DFT results

HSEsol run on Ba2LaPt3Sn3 in R32 (remark: doubtful: the cell and its end members may not have kept one structure) finished: formation energy referenced to the P-6m2 phases of BaPtSn and LaPtSn = 38.33 meV/atom